- a-Ga-Zn-O (cation ratio Ga:Zn = 1:1), O atom (neighbours Ga at 1.85 Å (which has 4 O), Ga at 1.86 Å (5 O), Zn at 2.00 Å (4 O); 1.65 Å from the defect) at an O vacancy (charge +2; the missing O was bonded to 2 Ga and 1 Zn; nearest metals Zn at 1.8 Å, Ga at 2.0 Å, Ga at 2.4 Å, Ga at 3.0 Å and Zn at 3.2 Å): r2SCAN ΔSCF (remark: not checked against measurements; a learned potential made the glass; without the cell's charged background, about 0.2 eV higher per unit of positive charge) O 1s BE shift vs. mean O BE of the defect-free film 0.31 eV
- bare Si0.5Ge0.5(100), with buckled dimers (p(2×2)), O atom (bonded to C) of intact adsorbed CO2, coverage 0.82 per nm²: HSE06 ΔSCF on r2SCAN+rVV10 geometries (remark: not checked against measurements; one random arrangement of the alloy; less sure, as electrons probably drifted into a level that the hole pulls down) E_B(O 1s) − E_B(O 1s, O bonded to C in CO₂ gas) -5.46 eV
- alpha-gallium(III) nitride, In_{Ga}-O_{N} associate, charge +1, atom: O with 3 Ga at 2.00 to 2.02 Å and 1 In at 2.17 Å, part of the defect: r2SCAN ΔSCF (remark: such values missed their lab check) O 1s core-level shift with respect to O_N in the +1 charge state -0.08 eV, initial-state contribution to the O 1s core-level shift relative to substitutional O on the N site in charge state +1 -0.09 eV, final-state contribution to the O 1s core-level shift relative to O on the N site in charge state +1 0.01 eV
- β-Si₃N₄ (101̄0) with surface densities of 4.5 nm⁻² for NH₂ and 4.5 nm⁻² for NH, O atom (in O2; bonded to O; accepting an H bond from N) of reacted O3 (split into H2NO (with NH2 from the slab, with no bond to the surface) and O2 (on Si)), coverage = 0.76/nm2: HSE06 ΔSCF on r2SCAN+rVV10 geometries (remark: not checked against measurements; other products may be lower; less sure, as electrons probably drifted into a level that the hole pulls down) ΔBE(O 1s) relative to the O atom bonded to 2 O atoms in O₃(g) -11.13 eV
- monoclinic hafnia (P2₁/c, No. 14), In_{Hf}-Liᵢ associate, charge 0, atom: O with 2 Hf at 2.04 to 2.12 Å, 1 Li at 2.09 Å and 1 In at 2.17 Å, 2.1 Å from the defect: r2SCAN ΔSCF (remark: such values missed their lab check) ΔE_B(O 1s) relative to the same site in the perfect lattice -0.18 eV, O 1s binding energy minus its site-averaged value in the defect-free lattice -0.42 eV, initial-state component of the oxygen 1s XPS chemical shift, referenced to the same crystallographic site in the defect-free host -0.12 eV, final-state contribution to the O 1s core-level shift relative to the same site in the perfect crystal -0.06 eV
- SiO₂/Si(001) interface, O atom (bonded to 2 Si at 1.60 to 1.73 Å with an angle of 137°; 3.7 Å from the defect's centre; 0.2 Å into the amorphous SiO2 from the interface) at a regular Si-Si bond with added H (charge -1; 0.3 Å into the amorphous SiO2 from the interface) in a stack: HSE06 ΔSCF (remark: atoms' shifts narrowly missed their lab check; one small model of the interface; the passivant doesn't stay bonded at the defect) ΔE_B(O 1s) referenced to the average line position inside the a-SiO₂ layer without the defect -2.30 eV
- amorphous Ga-Zn oxide (Ga:Zn = 1:2), O atom (of a hydroxyl; neighbours Zn at 1.91 Å (which has 4 O), Zn at 1.96 Å (4 O); H at 0.984 Å; 0.98 Å from the defect) at interstitial H (charge +1; as a hydroxyl; nearest metals Zn at 2.3 Å, Zn at 2.4 Å, Ga at 2.5 Å, Zn at 2.8 Å and Zn at 3.0 Å): HSE06 ΔSCF on r2SCAN geometries (remark: a learned potential made the glass; without the cell's charged background, about 0.2 eV higher per unit of positive charge) O 1s BE shift vs. mean O BE of the defect-free film 0.57 eV
- a-In-Ga-O (cation ratio In:Ga = 3:1), O atom (of those within 4 Å) whose 1s level changes most at an O vacancy holding one H (charge +1): HSE06 ΔSCF on r2SCAN geometries (remark: not checked against measurements; a learned potential made the glass; without the cell's charged background, about 0.2 eV higher per unit of positive charge; some sites aren't minima in HSE06; some sites include a lasting rearrangement of the glass) O 1s core-level shift (CLS) averaged over the 7 sites with 4 In as bonded neighbours and referenced to the mean O binding energy in the defect-free film 0.09 eV
- bare Pd(111) slab, O atom (in O2; bonded to O, and to Pd of the surface) of reacted O3 (split into O2 (on Pd) and O (on Pd)), coverage = 0.95/nm2: PBEsol ΔSCF on r2SCAN+rVV10 geometries (remark: not checked against measurements; other products may be lower) O 1s XPS BE shift (ref. O bonded to O in O₃ gas, adsorbate-free surface WF added) -5.52 eV
- Si₄O₅N₂/Si(001) interface, O atom (bonded to 2 Si at 1.60 to 1.61 Å with an angle of 164°; 3.5 Å from the defect's centre; 0.6 Å into the amorphous Si4O5N2 from the interface) at a Si dangling bond (backed by three Si, a model of the Pb1 centre) with added SH (charge 0; 0.4 Å into the Si from the interface) in a stack: HSE06 ΔSCF (remark: atoms' shifts narrowly missed their lab check; one small model of the interface) ΔE_B(O 1s) referenced to the average line position inside the a-Si₄O₅N₂ layer without the defect -0.56 eV
- TiN(001)/amorphous Al₂O₃/TiN(001) with an excess of 5.2 O atoms nm⁻², added O atom (bonded to 1 Al at 1.70 Å and 1 Ti at 1.75 Å with an angle of 119°; 1.7 Å into the amorphous Al2O3 from the electrode's outer plane) at interstitial O (1.7 Å into the amorphous Al2O3 from the electrode's outer plane) in a stack: LAK ΔSCF on r2SCAN geometries (remark: atoms' shifts narrowly missed their lab check; one small model of the interface; the stack has a lower, rebuilt form; includes a wider rearrangement of the stack; atoms move off their sites; the shift's zero is unsure by a few tenths of an eV) E_B(O 1s) − ⟨E_B⟩(O 1s in defect-free amorphous Al₂O₃, 3–5.5 Å from the metal) -1.07 eV
- amorphous SiO2 on amorphous InGaZnO4 (model 2), O atom (bonded to 1 H at 0.97 Å, 2 Zn at 1.97 to 2.00 Å and 1 In at 2.44 Å; bonded to the added H; 1.1 Å into the amorphous InGaZnO4 from the interface) at an O vacancy with added H (charge +3; 0.3 Å into the amorphous InGaZnO4 from the interface) in a stack: r2SCAN ΔSCF on HSE06 geometries (remark: atoms' shifts narrowly missed their lab check; one small model of the interface; includes a wider rearrangement of the stack; atoms move off their sites; the passivant doesn't stay bonded at the defect) O 1s binding energy shift with respect to the same atom without the defect 3.45 eV
- amorphous HfO₂ on single-layer WS₂, O atom (bonded to 4 Hf at 2.09 to 2.69 Å; 2.7 Å from the defect's centre; 3.4 Å into the amorphous HfO2 from the interface) at an O dangling bond (backed by one Hf) (charge -1; 2.0 Å into the amorphous HfO2 from the interface) in a stack: r2SCAN ΔSCF on HSE06+D3(BJ) geometries (remark: atoms' shifts narrowly missed their lab check; one small model of the interface) ΔE_B(O 1s) referenced to the average line position inside the a-HfO₂ layer without the defect -0.57 eV
- a-In-Ga-O (cation ratio In:Ga = 1:1), O atom (of a hydroxyl; neighbours Ga at 1.87 Å (which has 4 O), In at 2.16 Å (5 O); H at 0.996 Å; 1.0 Å from the defect) at interstitial H (charge +1; as a hydroxyl; nearest metals Ga at 2.3 Å, Ga at 2.5 Å, In at 2.7 Å, In at 2.8 Å and Ga at 3.3 Å): LAK ΔSCF on r2SCAN geometries (remark: a learned potential made the glass; includes a lasting rearrangement of the glass; without the cell's charged background, about 0.2 eV higher per unit of positive charge) O 1s BE shift vs. mean O BE of the defect-free film 1.46 eV
- amorphous In-Ga oxide (In:Ga = 2:1), O atom (neighbours In at 2.14 Å (which has 5 O), In at 2.20 Å (5 O), In at 2.25 Å (4 O), In at 2.40 Å (6 O); 2.35 Å from the defect) at an O vacancy holding one H (charge -1; as H on metal; the missing O was bonded to 2 In and 1 Ga; nearest metals Ga at 1.5 Å, In at 2.0 Å, In at 2.6 Å, In at 3.2 Å and Ga at 3.2 Å): LAK ΔSCF on r2SCAN geometries (remark: not checked against measurements; a learned potential made the glass; it may ionize in a larger cell; metals trap two of the electrons, and in HSE06 such forms are almost never as stable as charge +1; without the cell's charged background, about 0.2 eV higher per unit of positive charge) O 1s BE shift vs. mean O BE of the defect-free film 0.03 eV
- Al₂O₃/Si(001) interface, O atom (bonded to 3 Al at 1.79 to 1.98 Å; 2.0 Å from the defect's centre; 2.5 Å into the amorphous Al2O3 from the interface) at an O vacancy (charge +2; 3.8 Å into the amorphous Al2O3 from the interface) in a stack: HSE06 ΔSCF (remark: atoms' shifts narrowly missed their lab check; one small model of the interface; includes a wider rearrangement of the stack; an unsure alignment) ΔE_B(O 1s) referenced to the average line position inside the a-Al₂O₃ layer without the defect 0.52 eV
- a-In-Ga-O (cation ratio In:Ga = 1:2), O atom (neighbours In at 2.05 Å (which has 6 O), In at 2.19 Å (5 O), In at 2.21 Å (6 O); 3.93 Å from the defect) at an O vacancy holding one H (charge -1; as H on metal; the missing O was bonded to 1 In and 2 Ga; nearest metals Ga at 1.7 Å, Ga at 1.9 Å, In at 2.2 Å, In at 3.2 Å and Ga at 3.5 Å): r2SCAN ΔSCF (remark: not checked against measurements; a learned potential made the glass; the structure isn't a minimum in HSE06; metals trap two of the electrons, and in HSE06 such forms are almost never as stable as charge +1; without the cell's charged background, about 0.2 eV higher per unit of positive charge) O 1s BE shift vs. mean O BE of the defect-free film -1.09 eV
- c-boron nitride, O_{N}-S_{N} associate, charge 0, atom: O with 3 B at 1.46 to 1.58 Å, part of the defect: PBEsol ΔSCF on r2SCAN geometries (remark: such values missed their lab check) O 1s core-level shift with respect to O_N in the +1 charge state -2.40 eV
- TiN(001)/amorphous Ta₂O₅/TiN(001) with an excess of 5.2 O atoms nm⁻², O atom (bonded to 1 Ti at 1.84 Å and 1 Ta at 1.92 Å with an angle of 153°; 3.5 Å from the defect's centre; 2.0 Å into the amorphous Ta2O5 from the electrode's outer plane) at interstitial H (2.4 Å into the amorphous Ta2O5 from the electrode's outer plane) in a stack: PBEsol ΔSCF on r2SCAN geometries (remark: atoms' shifts narrowly missed their lab check; one small model of the interface) O 1s binding energy shift with respect to the same atom without the defect 0.32 eV, O 1s initial-state shift referenced to the same atom without the defect 0.21 eV, final-state (screening) contribution to the O 1s binding energy shift relative to the same atom in the defect-free structure 0.11 eV
- amorphous HfO₂/amorphous SiO₂ stack sandwiched between TiN(001) electrodes with 1.7 additional oxygen atoms/nm², O atom (bonded to 3 Hf at 1.95 to 2.21 Å; 3.3 Å from the defect's centre; 4.3 Å into the amorphous HfO2 from the electrode's outer plane) at Cl on O's site (2.4 Å into the amorphous HfO2 from the electrode's outer plane) in a stack: r2SCAN ΔSCF (remark: atoms' shifts narrowly missed their lab check; one small model of the interface; the stack has a lower, rebuilt form; includes a wider rearrangement of the stack) O 1s binding energy shift with respect to the same atom without the defect 0.69 eV
- H–Ge(111) (one Ge–H bond per top-layer atom), O atom (in ClMoO2; bonded to Mo; one of 2 alike) of the adsorbed product of the step Ge-H* + MoO2Cl2 → Ge-MoO2Cl* + HCl, coverage = 0.80/nm2: HSE06 ΔSCF on r2SCAN+rVV10 geometries (remark: not checked against measurements; the product may have lower forms; less sure, as electrons probably drifted into a level that the hole pulls down) E_B(O 1s) − E_B(O 1s, O bonded to Mo in MoO₂Cl₂ gas) -3.17 eV
- rutile germania, Al_{Ge}-As_{Ge} associate, charge 0, atom: O with 1 As at 1.80 Å, 1 Al at 1.91 Å and 1 Ge at 1.93 Å, 1.8 Å from the defect: PBEsol ΔSCF on r2SCAN geometries (remark: such values missed their lab check) E_B(O 1s) − E_B(O 1s, perfect crystal) 0.09 eV
- amorphous Al2O3 between Mo(110) electrodes with 6.2 more O per nm², O atom (bonded to 1 Al at 1.76 Å and 2 Mo at 2.06 to 2.10 Å; 3.6 Å from the defect's centre; 1.9 Å into the amorphous Al2O3 from the electrode's outer plane) at interstitial C (in the electrode's outer plane) in a stack: LAK ΔSCF on r2SCAN geometries (remark: atoms' shifts narrowly missed their lab check; one small model of the interface; the stack has a lower, rebuilt form; includes a wider rearrangement of the stack; the shift's zero is unsure by a few tenths of an eV) E_B(O 1s) − ⟨E_B⟩(O 1s in defect-free amorphous Al₂O₃, 3–5.5 Å from the metal) -1.87 eV
- hydroxyl-covered monoclinic ZrO₂(1̄11) with a bridging OH density of 4.5 × 10¹⁴ cm⁻², O atom (in C9H17N2O3Zr; bonded to 2 O) of the adsorbed product of the step O-Zr(C5H5)(NMe2)2* + O3 → O-Zr(C5H5)(NMe2)(NMeCH2-OOOH)* (earlier: ZrCp(NMe2)3 binds at O-H and loses NMe2 as HNMe2), coverage = 0.75/nm2: r2SCAN ΔSCF on r2SCAN+rVV10 geometries (remark: not checked against measurements; the product may have lower forms; less sure, as electrons probably drifted into a level that the hole pulls down) ΔBE(O 1s) relative to the O atom bonded to 2 O atoms in O₃(g) -8.00 eV, final-state effect on the O 1s binding-energy shift with respect to O bonded to 2 O in gaseous O₃ -3.24 eV